[r2SCAN] ZrB2 (space group P6/mmm), AlB2-type structure, in tension along [10-10], other stresses relaxed: shortest B-B distance (among the unstrained crystal's neighbours, at the highest stress) = 1.79 Å, longest B-B distance (among the unstrained crystal's neighbours, at the highest stress) = 2.16 Å, shortest Zr-B distance (among the unstrained crystal's neighbours, at the highest stress) = 2.57 Å, longest Zr-B distance (among the unstrained crystal's neighbours, at the highest stress) = 2.60 Å
[HSE06 on r2SCAN geometries] a-In-Zn-O (cation ratio In:Zn = 5:1), In atom (bonded to 6 O; to 7 O without the defect; 2.93 Å from the defect) at interstitial H (charge -1; as a hydroxyl; nearest metals Zn at 2.4 Å, In at 2.6 Å, In at 2.6 Å, In at 2.7 Å and In at 2.9 Å) (remark: such values missed their lab check, which had only other elements; a learned potential made the glass; metals trap two of the electrons, and in HSE06 such forms are almost never as stable as charge +1; includes a lasting rearrangement of the glass): quadrupole coupling C_Q of ¹¹⁵In = 194 MHz
[rev-vdW-DF2] the reaction H2* → 2 H* on Mo(110) precovered with 1.7 acac per nm², 1.75 nm² cell, acac: acetylacetonate (remark: this method missed its lab check on clean surfaces' barriers; the search may have missed a lower arrangement of the layer): activation barrier from the adsorbed reactant = 0.12 eV, reverse activation barrier from the separately adsorbed products = 1.25 eV, energy of the transition state relative to the gas-phase reactant = -0.30 eV
[rev-vdW-DF2] HCOOH(a) → HCO(a) + OH(a) on oxygen-precovered ruthenium (10-15) at 8.9 O nm⁻², periodic surface cell of 1.35 square nanometres (remark: not checked against measurements; the layer rearranges into a higher form than its reference, and a lower one may exist; the search may have missed a lower arrangement of the layer): reaction energy (each species adsorbed separately) = 0.26 eV
[PW6B95-D3(BJ)//ωB97X-D3(BJ)] gas-phase protolysis Sc(MeCp)3 + HCOOH → Sc(HCOO)(MeCp)2 + MeCpH, MeCpH: 1-methylcyclopentadiene (remark: the same calculation in ωB97M-V missed its lab check on transition metals' reaction enthalpies): reaction enthalpy at 298 K = -121.1 kJ/mol
[HSE06] near-interface Si vacancy, SiO2 on relaxed (001) Si0.5Ge0.5, in the Si0.5Ge0.5, 3.3 Å away from interface 2, site bonded to 2 germanium and 2 silicon atoms (remark: one site in one model; a nearby site is lower; a lower state of another sort isn't counted; includes a wider rearrangement of the stack; this method missed its lab check; includes rebonding): vertical level above valence band of Si0.5Ge0.5 (charge -1 to 0) = 0.11 eV, relaxation energy after the vertical transition (charge -1 to 0) = 0.27 eV, mass-weighted displacement ΔQ between the charge states (0/-1) = 22.4 amu^½ Å
[PBEsol] adsorbed In monomer on fully F-capped Si(111) (one F per topmost Si) (remark: the same calculation in r2SCAN+rVV10 missed its lab check on metal adatoms; an idealized termination): adsorption energy from the free atom (negative if bound) = -1.842 eV
[r2SCAN with HSE06 band edges] tetragonal GeSi3 (space group P-4m2, #115), Co-for-Si substitution, ordered alloy, 4-fold Si-coordinated 1c site, mean host bond length 2.36 Å (remark: unreliable, as a larger cell changes the relaxation energy greatly; this method missed its lab check on levels): relaxation energy (electron capture at charge +1) = 0.18 eV
[RPBE//rev-vdW-DF2] the reaction Si3H8* → SiH3SiHSiH3* + H* on Si-terminated Mo3Si(110) precovered with 8.9 Cl per nm², 1.35 nm² cell (remark: the layer rearranges into a higher form than its reference, and a lower one may exist; the saddle has no imaginary mode on a rigid slab; the barrier may be too low, as DFT didn't follow the whole path; the saddle is mainly another motion than the bond's breaking): reverse activation barrier from the separately adsorbed products = 1.84 eV
[r2SCAN molecular dynamics] cubic BN (space group F-43m, #216), N PKA, PKA bonded to 4 B, 184-atom supercell, 0 K, recoil along [0.75 0.4 1], 54° from the direction to a bonded neighbor, impact parameter 0.9 Å relative to the N atom 2.4 Å ahead: greatest kinetic energy of any other atom (after a recoil of 35.7 eV) = 4.8 eV
[binary-encounter-Bethe (BEB) theory on G0W0 levels//ωB97X-D3(BJ)] gaseous Ta(CF3)Cl4, name: tetrachloro(trifluoromethyl)tantalum (remark: not checked against measurements): electron-impact ionization rate coefficient (Maxwellian electrons, kT = 2 eV) = 2.5e-16 m³/s, electron-impact ionization rate coefficient (Maxwellian electrons, kT = 3 eV) = 2.7e-15 m³/s, electron-impact ionization rate coefficient (Maxwellian electrons, kT = 5 eV) = 2.2e-14 m³/s, electron-impact ionization rate coefficient (Maxwellian electrons, kT = 10 eV) = 1.3e-13 m³/s
[r2SCAN with half a core hole] amorphous In-Ga-Zn oxide (In:Ga:Zn = 2:3:1), O atom (neighbours Zn at 1.91 Å (which has 4 O), In at 2.09 Å (5 O), In at 2.11 Å (5 O); 2.46 Å from the defect) at an O vacancy (charge 0; the missing O was bonded to 2 In and 1 Ga; nearest metals Ga at 1.5 Å, In at 1.7 Å, In at 2.5 Å, Ga at 2.8 Å and Zn at 3.1 Å), 1 eV broadening, energy scale calibrated to ZnO's measured peak (remark: such values missed their lab check; a learned potential made the glass): peak energy of the O K-edge absorption (5th of 5 peaks) = 546.9 eV
[rev-vdW-DF2//r2SCAN+rVV10] otherwise clean Si0.5Ge0.5(001)-2×1, strained to the lattice of Si (−2.0%), reaction SiCl3* → SiCl2* + Cl* (decomposition of an adsorbed fragment; the group's Cl moves to a surface Si atom that is two bonds from its site, and its Si atom bonds to a surface Ge atom that is two bonds from its site) at the two atoms of one dimer (Si-SiCl3 and Si-Cl), 2.36 nm² cell (remark: not checked against measurements; one random arrangement of the alloy): reaction energy (to the product, at the best site found) = -0.42 eV
[binary-encounter-Bethe (BEB) theory on G0W0 levels//ωB97X-D3(BJ)] gaseous CO2, name: carbon dioxide (remark: not checked against measurements): total electron-impact ionization cross section at 15 eV = 0.0844 Å², total electron-impact ionization cross section at 20 eV = 0.609 Å², total electron-impact ionization cross section at 30 eV = 1.94 Å², total electron-impact ionization cross section at 50 eV = 3.35 Å², total electron-impact ionization cross section at 70 eV = 3.91 Å², total electron-impact ionization cross section at 100 eV = 4.11 Å²
[G0W0@ωB97X-D3(BJ)//ωB97X-D3(BJ)] gaseous AlCpMe2, name: (cyclopentadienyl)dimethylaluminium (remark: not checked against measurements): binding energy of occupied level 2 (counted from the highest, with levels of like energy grouped) = 9.4 eV, binding energy of occupied level 3 (counted from the highest, with levels of like energy grouped) = 10.2 eV, binding energy of occupied level 4 (counted from the highest, with levels of like energy grouped) = 11.2 eV, binding energy of occupied level 5 (counted from the highest, with levels of like energy grouped) = 13.2 eV, binding energy of occupied level 6 (counted from the highest, with levels of like energy grouped) = 13.4 eV, binding energy of occupied level 7 (counted from the highest, with levels of like energy grouped) = 13.6 eV
[r2SCAN with half a core hole] amorphous Ga-Zn oxide (Ga:Zn = 1:1), O atom (neighbours Ga at 1.75 Å (which has 3 O), Zn at 1.89 Å (4 O), Zn at 1.91 Å (4 O); 3.47 Å from the defect) at an O vacancy (charge +2; the missing O was bonded to 2 Ga and 1 Zn; nearest metals Zn at 2.0 Å, Ga at 2.2 Å, Ga at 2.9 Å, Zn at 3.3 Å and Ga at 3.5 Å) (remark: such values missed their lab check; a learned potential made the glass): shift of the onset of the O K-edge absorption (relative to the same atom without the defect) = -0.50 eV, shift of the centroid of the O K-edge absorption (relative to the same atom without the defect) = -0.04 eV